Calculated properties

CCSD(T)//ωB97X-D3(BJ) gives the gas-phase dissociative ionization e⁻ + Mg(NEtMe)(OH) → Mg(NEtMe) + OH⁺ + 2 e⁻ (remark: not checked against measurements) a thermochemical threshold Eth(0 K) of 17.71 eV. rev-vdW-DF2//r2SCAN+rVV10 predicts that the etch reaction InF3(s) + 2 H(Me2amd)(g) → InF(Me2amd)2(g) + 2 HF(g) (Me2amd = N,N'-dimethylacetamidinate) of InF₃ (bulk) (R-3c) (remark: only r2SCAN+rVV10 has a lab check's verdict) has a net reaction energy per atom removed of 2.20 eV. RPBE//rev-vdW-DF2 gives B adatom on the Mo(110) surface with an initial O areal density of 8.0 nm⁻² (supercell area of 1.12 nm²) (remark: the same calculation in rev-vdW-DF2 missed its lab check on clean surfaces) a formation energy w.r.t. BH₃(g) + H₂(g) of -0.32 eV and a ΔE_ads relative to the clean surface (positive = weaker adsorption) of 0.45 eV. rev-vdW-DF2 predicts that CH₃O on Ni(111) (supercell area of 0.85 nm²) has a work function of the adsorbate-covered surface at 9.4 per nm² of 3.27 eV, an average Bader charge per adsorbate at a coverage of 9.4 nm⁻² of -0.54 e, a work function of the adsorbate-covered surface at 10.6 per nm² of 3.62 eV and an average Bader charge per adsorbate at a coverage of 10.6 nm⁻² of -0.53 e. LDA predicts that antipolar orthorhombic Pbca ZrO₂ with an ytterbium cation fraction of 12.5% and a compensating oxygen-vacancy concentration of 3.12% of O sites (stress-free, Zr₂₈Yb₄O₆₂ SQS supercell, one configuration) (remark: not checked against measurements) has an energy relative to the polar orthorhombic Pca2_1 phase of -9.6 meV per formula unit. PBE0-D3(BJ)//ωB97X-D3(BJ) gives the gas-phase dissociative ionization e⁻ + SnEt → Sn⁺ + C2H5 + 2 e⁻ (remark: not checked against measurements) a thermochemical threshold Eth(0 K) of 9.15 eV. r2SCAN+rVV10 gives Sr-doped monoclinic ZrO₂ (P21/c) with Sr on 6.25% of cation sites and charge-compensating vacancies on 3.12% of O sites (stress-free, Zr₃₀Sr₂O₆₂ SQS supercell, one configuration) an average Bader charge of Sr of 1.59 e, an average Bader charge of Zr of 2.67 e and an average Bader charge of O of -1.35 e. scalar-relativistic Hartree-Fock predicts that the Si + In system (two neutral atoms in free space) (lowest-energy state found, separate α and β spatial orbitals) (remark: unlike r2SCAN's) has a 2M_S at R = 0.3 Å of 1 and a 2M_S at R = 1.8 Å of 3. PBEsol on r2SCAN+rVV10 geometries gives an m-ZrO₂ (101) slab in vacuum (P21/c, 12 cation layers) (unpassivated) (remark: not checked against measurements) a surface energy σ (mean of both faces) of 1.61 J/m2, a ΔE vs. bulk monoclinic (P21/c) of 348.1 meV per cation and an abs. face-to-face vacuum-level offset of 0.01 eV. ωB97M-V//ωB97X-D3(BJ) gives the gas-phase dissociative electron attachment e⁻ + BCl2(StBu) → BCl2 + StBu⁻ (remark: not checked against measurements) a thermochemical threshold Eth(0 K) of 2.42 eV. transition-state theory on HSE06-D3(BJ)//r2SCAN+rVV10 gives 1,3-dimethylimidazol-2-ylidene adsorbed on amorphous HfO₂ with 6.7 OH per 100 Å² of surface (at a gas pressure of 10 Pa, in a 1.19 nm² simulation cell) (remark: not checked against measurements; one patch of a glass that a learned potential made) a log10(θ) at adsorption-desorption equilibrium for the intact molecule, 250 °C, reactions ignored of 0.0. r²SCAN gives N on O's site in amorphous In-Ga-Zn oxide (In:Ga:Zn = 4:1:1) (at an O site originally bonded to In at 2.07 Å, In at 2.10 Å, In at 2.23 Å) (remark: a learned potential made the glass; not checked against measurements, and a related check on crystals missed; one site in one model) an O-vacancy filling reaction energy vs. ½N₂ (q_empty = 0, q_filled = -1, EF at CBM, favorable below zero) of 1.34 eV and an O-vacancy filling reaction energy vs. ½N₂ (q_empty = +2, q_filled = -1, EF at CBM, favorable below zero) of 2.24 eV. scalar-relativistic MP2 predicts that the Rb + Sb system (two neutral atoms in free space) (lowest-energy state found, with respect to the isolated atoms) (remark: not checked against measurements) has a two-body interaction energy at 2.6 Å separation of 0.540 eV, a two-body interaction energy at 2.8 Å separation of -0.132 eV and a two-body interaction energy at 3 Å separation of -0.588 eV. r²SCAN gives self-trapped holes (a peroxide at charge +2) in amorphous In-Zn oxide (In:Zn = 5:1) (on atoms within a few Å of an O site at the top of the valence band, originally bonded to Zn at 1.97 Å, Zn at 1.99 Å, In at 2.11 Å, In at 2.28 Å, Fermi level at the conduction band minimum, against the perfect film) (remark: a learned potential made the glass; not checked against measurements, and a related check on crystals missed; one site in one model; the holes would rather be in the valence band) a defect formation energy, q = +2 of 1.76 eV. rev-vdW-DF2 gives CH₃OH adsorbed on a (0001) ruthenium surface already carrying 1.9 ethylcyclopentadienyl ligands per square nanometer (supercell area of 1.59 nm²) a longest C-H bond length in the adsorbate of 1.11 Å, a C–O bond length in the adsorbate of 1.43 Å and an O–H bond length in the adsorbate of 0.99 Å. r²SCAN gives an O atom (bonded to 2 In and 2 Zn; 2.60 Å from the defect) at an O vacancy holding one H (charge +1; as H on metal; the missing O was bonded to 1 In, 1 Ga and 1 Zn; nearest metals In at 1.8 Å, Zn at 2.5 Å, Ga at 2.6 Å, In at 3.2 Å and Zn at 3.4 Å) in a-In–Ga–Zn–O with cation ratio In:Ga:Zn = 1:1:4 (remark: not checked against measurements; a learned potential made the glass; without the cell's charged background, about 0.2 eV higher per unit of positive charge; with the core hole its sign may differ) an initial-state O 1s core-level binding energy shift relative to the O average in the defect-free film of 0.34 eV and an O 1s binding energy shift in the initial-state approximation, relative to the same atom without the defect of 0.22 eV. BEEF-vdW on rescaled rev-vdW-DF2 geometries predicts that Ga in place of one Al atom in the top plane of the Al/Co-terminated CoAl(110) surface (remark: the same calculation in rev-vdW-DF2 missed its lab check on pure metals) has an E_form(Ga_Al) with respect to GaH₃(g) − 3/2 H₂(g) and solid Al of -1.21 eV and an energy change on moving the impurity to this site from an equivalent site 4.1 Å below the surface of -0.55 eV. harmonic transition-state theory on rev-vdW-DF2 gives the reaction TiCpCl* → TiCl* + (Cp)* on Al-terminated Al3Ti(110) (remark: this method missed its lab check on barriers; only an estimate, as no saddle converged) a log10 of the forward rate coefficient in s⁻¹ at 200 °C of -3.9, a log10 of the forward rate coefficient in s⁻¹ at 300 °C of -0.9, a log10 of the forward rate coefficient in s⁻¹ at 400 °C of 1.2 and a log10 of the reverse rate constant in s⁻¹ at 300 °C, per site at unit coverages of 8.5. r2SCAN-D4/SMD//B3LYP-D4 with no outer waters gives the aqueous conversion of [MoO2(C6H4NO2)(OH)(H2O)] (distorted octahedral, singlet, ligand bound by 1 carboxyl O and 1 ring N) to [MoO2(C6H4NO2)(OH)] (trigonal bipyramidal, singlet, ligand bound by 1 carboxyl O and 1 ring N) (balanced by liquid water; ligand, in any protonation state: picolinate) (remark: not checked against measurements) a standard Gibbs free energy change at 25 °C of 12.1 kJ/mol. r2SCAN+rVV10//rev-vdW-DF2 gives the reaction CH3CH* + O* → CH3C* + OH* on Rh(211) (remark: the same calculation in rev-vdW-DF2 missed its lab check; the slab's lower magnetic state isn't used) an activation barrier from reactants adsorbed at infinite separation of 1.13 eV. r2SCAN-D4/SMD//B3LYP-D4 with no outer waters gives the aqueous complexation reaction [Ce(H₂O)₈]³⁺ + H₃SiO₄⁻ = [Ce(H₃SiO₄)(H₂O)₇]²⁺ + H₂O (ligand, in any protonation state: silicate) (remark: the same calculation in ωB97M-V/SMD missed its lab check; the method's mean absolute error on like measurements is 8.8 log units; Ce's f orbital was held fixed, which can move it by several kJ/mol) a common logarithm of the equilibrium binding constant at 25 °C of 12.7. r2SCAN-D4/SMD//B3LYP-D4 gives the aqueous oxidation of the Si-Si bond of Si(OH)-Si under the dimer of a nine-atom cage cut from Si(100) and capped with H (a cluster model of silicon) by H2O2 (3 further explicit waters, etchant at 1 mol/L, multistep oxidation) (remark: this method missed its lab check; the change with temperature is unreliable) a log10 of the pseudo-first-order Eyring rate constant per bond in s⁻¹ at 80 °C and 1 mol/L etchant of 2.2. r2SCAN+rVV10 gives indium-doped wurtzite GaN (8.33% of cation sites) ((0001) film, in-plane biaxial strain -2%, a single quasi-random Ga₄₄In₄N₄₈ configuration) (remark: not checked against measurements) a longitudinal acoustic velocity along c (open circuit) of 8.17 km s⁻¹. r2SCAN+rVV10 predicts that TiO₂:Ge (rutile, 1 Ge_Ti in 16 f.u.) (stress σ = 0) (remark: not checked against measurements) has a total energy minus that of 0.937 rutile TiO₂ and 0.063 rutile GeO₂ combined of 11.7 meV per formula unit. r²SCAN gives K on Ga's site in wurtzite GaN (P63mc) (remark: the spin is unsure) a number of unpaired spins in charge state +1 of 3, a number of unpaired spins in charge state 0 of 2, a number of unpaired spins in charge state -1 of 1, a number of unpaired spins in charge state -2 of 0.0, a K site-projected magnetic moment inside the PAW augmentation sphere, defect charge +1 of 0.14 μ_B and a K site-projected magnetic moment inside the PAW augmentation sphere, defect charge 0 of 0.09 μ_B. rev-vdW-DF2//PBE0-D3(BJ) gives the gas-phase reaction Al(hfac)Cl2 → Al(CF3)Cl2 + CF3C(O)CHCO (hfac: hexafluoroacetylacetonate) (remark: not checked against measurements) a reaction enthalpy at 298 K of 326.6 kJ/mol. RPBE-D3//r2SCAN+rVV10 predicts that Ti(NMe2)4 adsorbed on Si(111), with one H on each top Si atom (coverage 0.87 per nm², intact) (remark: not checked against measurements) has an adsorption energy (negative if bound) of -0.55 eV. scalar-relativistic MP2 predicts that the O + Kr system (two neutral atoms in free space) (lowest electronic state found, head-on collision, vs. center-of-mass energy) (remark: not checked against measurements) has a distance of closest approach at 1 eV of 2.120 Å, a distance of closest approach at 3 eV of 1.475 Å, a distance of closest approach at 10 eV of 1.258 Å, a distance of closest approach at 30 eV of 1.063 Å, a distance of closest approach at 100 eV of 0.844 Å and a distance of closest approach at 300 eV of 0.634 Å. ωB97M-V/SMD//B3LYP-D4 predicts that the second intermediate in the aqueous cleavage of the Si-O bond of Si(OH)2F-OSiH3 (a cluster model of SiO2) by acid hydrolysis with H3O⁺ (6 further explicit waters, etchant at 1 mol/L, associative path; at this point: adduct) has a WBI(Si–O_leaving) of 0.51, an IAO atomic charge at the Si centre of 1.91 e and an IAO charge on the leaving O of -1.00 e. B3LYP-D4/C-PCM with no outer waters predicts that [HfF(OH)₅]²⁻ in aqueous solution (octahedral, spin multiplicity 1) has a Hf-F distance of 2.065 Å, a shortest hafnium–hydroxide bond length of 2.101 Å and a longest Hf–OH bond of 2.119 Å. r²SCAN predicts that Zn on the Si site in α-quartz O₂Si (total spin moment of 0 μB in the 0 charge state and 1 μB in the -1 charge state) (remark: the spin is unsure; a lower electronic state was found; such values missed their lab check) has a structural relaxation energy of the q = 0 state from the atomic positions of the q = -1 state of 0.43 eV and a structural relaxation energy of the q = -1 state from the atomic positions of the q = 0 state of 5.25 eV. PBE0-D3(BJ)//ωB97X-D3(BJ) predicts that the gas-phase dissociative electron attachment e⁻ + InMe(OtBu) → In(OtBu)⁻ + CH3 (remark: not checked against measurements) has a thermochemical threshold Eth(0 K) of 0.45 eV.